According to PBEsol, tetragonal NiMn2W [P4/mmm] has a D(E) averaged from about 0.2 eV below to about 0.2 eV above EF of 0.853 states/eV per atom, a mean Fermi velocity ⟨vF⟩ of 3.417 10⁵ m/s, a spin polarization around the Fermi energy of -5.63 %, a GH of 128.3 GPa, a Hill-averaged Young's modulus of 333.3 GPa and a second-order elastic constant C11 of 362.6 GPa.
According to PBEsol, cubic GaCoRuTa [F-43m] (-1% biaxial strain in the (111) plane) has a D(E) averaged from about 0.2 eV below to about 0.2 eV above EF of 0.540 states/eV per atom, a mean Fermi velocity ⟨vF⟩ of 2.742 10⁵ m/s, a spin polarization around the Fermi energy of 49.70 %, a largest on-site spin moment of 0.770 μB, a MCA energy (positive for easy-axis anisotropy) of -0.009 meV per atom and a MCA energy density (+ easy axis, − easy plane) of -0.104 MJ/m³.
At the r2SCAN level, Mn2Ir2Co2GaSi [P-4m2] (-0.75% biaxial strain in the (001) plane) shows a D(E) averaged from about 0.2 eV below to about 0.2 eV above EF of 0.333 states/eV per atom, a spin polarization around the Fermi energy of 74.21 % and a largest on-site spin moment of 3.467 μB.
At the HSE06 level, In3BN2P2 [P3m1] (at 6 GPa) shows a D(E) averaged from about 0.2 eV below to about 0.2 eV above EF of 0.051 states/eV per atom.